Simulation summary

InP:Bi (F-43m, N_Bi = 6.1×10²⁰ cm⁻³, 3.12% of P sites), periodic supercell, dopant charge state q = 0, undoped r2SCAN+rVV10 cell parameters, site point group -43m | r2SCAN meta-GGA (remark: not checked against measurements) | mean bond distance between the bismuth atom and its first neighbours 2.784 Å | magnitude of the Bi off-centring from the lattice site 0.00 Å | average first-shell distance around the replaced atom in the undoped lattice 2.549 Å
Fd-3m germanium host with bismuth impurities at 3.12% occupancy of the Ge site (1.4×10²¹ cm⁻³), regular array of uncharged dopant atoms, r2SCAN-optimized cell of the undoped host, site point group -43m | r2SCAN meta-GGA (remark: not checked against measurements) | mean bond distance between the bismuth atom and its first neighbours 2.695 Å | magnitude of the Bi off-centring from the lattice site 0.00 Å | average first-shell distance around the replaced atom in the undoped lattice 2.458 Å
P-4m2 Si3Ge doped with 1.5×10²¹ cm⁻³ Bi (12.5% of the Ge sites), ordered alloy, neutral dopants in a periodic supercell, undoped r2SCAN lattice parameters, -42m site symmetry | r2SCAN meta-GGA (remark: not checked against measurements) | mean bond distance between the bismuth atom and its first neighbours 2.632 Å | magnitude of the Bi off-centring from the lattice site 0.00 Å | average first-shell distance around the replaced atom in the undoped lattice 2.396 Å
3C-SiC (F-43m) with Bi on 6.25% of the Si sites (3.0×10²¹ cm⁻³), periodic array of neutral dopants, at the undoped r2SCAN lattice, site symmetry -43m | r2SCAN meta-GGA (remark: not checked against measurements) | mean bond distance between the bismuth atom and its first neighbours 2.137 Å | magnitude of the Bi off-centring from the lattice site 0.00 Å | average first-shell distance around the replaced atom in the undoped lattice 1.887 Å
InAs (F-43m) with Bi on 3.12% of the As sites (5.6×10²⁰ cm⁻³), periodic array of neutral dopants, at the undoped r2SCAN+rVV10 lattice, site symmetry -43m | r2SCAN meta-GGA (remark: not checked against measurements) | mean bond distance between the bismuth atom and its first neighbours 2.817 Å | magnitude of the Bi off-centring from the lattice site 0.00 Å | average first-shell distance around the replaced atom in the undoped lattice 2.634 Å